DFT results

crystal & symmetry & case & measured & functional & remark & result \\
\hline
Si4Ge3C & P3m1 & - & - & SevenNet-l3i5 (machine-learned potential) & - & cell volume per atom 19 Å3/atom \\
ordered AlP₀.₅As₀.₅(112̄0) surface & R3m & 3.9 Å film & - & PBE & - & electron affinity χ 3.9 eV \\
CuInSn₂O₆ & R3 & - & - & LDA & doubtful: it includes the strain energy of another functional's geometry & formation enthalpy -1.7 eV per atom \\
MgSiN2 & R3m & (11-20) surface, 6.2 Å film & - & HSE06@PBE & - & electron affinity χ 2.9 eV \\
FeAg & P4/mmm & - & - & PBEsol & - & cell volume per atom 14 Å3/atom \\
PrCoMnSi₂(100) surface & I4̄m2 & 4.0 Å film & - & PBEsol & - & D(E) averaged from about 0.2 eV below to about 0.2 eV above EF 2.202 states/eV per atom; spin polarization around the Fermi energy 45.88 %; highest spin magnetic moment among all atomic sites 3.186 μ_B \\
vanadium digermanide(0001) surface & P6₂22 & 4.4 Å film & - & PBEsol & - & γ_surf 1.7 J/m² \\
CaHfSi₂(010) surface & Amm2 & 8.0 Å film & - & PBEsol & - & density of states at the Fermi level 0.653 states/eV per atom \\
HfSeTe & P3m1 & neutral Se_Te center, 27-atom cell, from the pure elements & - & PET-OMat-S (machine-learned potential) & doubtful: it includes the strain energy of another functional's geometry & E_form -0.8 eV \\
BaZrS3 & P3m1 & (11-20) surface, 8.9 Å film & - & WC & - & ionization potential (IP) 4.4 eV \\
Zn₅SSe₂Te₂(112̄0) surface & R3m & 8.3 Å film & - & LDA & - & theoretical minimum vertical band gap 1.656 eV \\
HfZrTi₂O₈ & P1 & - & - & MACE-MPA-0 (machine-learned potential) & - & alloy formation enthalpy from the Pc parent compounds ZrTiO₄ and HfTiO₄ 0.714 meV atom⁻¹ \\
Sn₂PtS₄Se₂ & C2/m & - & - & SevenNet-l3i5+D3(BJ) (machine-learned potential) & - & GH 21.25 GPa; aggregate Young's modulus Y (VRH) 53.69 GPa \\
SnCd₂Se₂Te(112̄0) surface & P3m1 & 8.4 Å film & - & PBEsol & - & γ_surf 0.4 J/m² \\
hexagonal Mn₃Sn & - & Al_Sn center, 1 in 6 & - & r2SCAN & - & D(E) averaged from about 0.4 eV below to about 0.4 eV above EF 0.737 states/eV per atom; spin polarization around the Fermi energy -48.32 %; total magnetization of the cell 66.99 μ_B; highest spin magnetic moment among all atomic sites 3.745 μ_B \\
galena (lead sulphide) & - & (001) surface plane, 11.8 Å film & bulk PbS (rocksalt, Fm-3m): smallest direct gap = 0.41 eV (300 K) & HSE06 & - & theoretical minimum vertical band gap 1.741 eV \\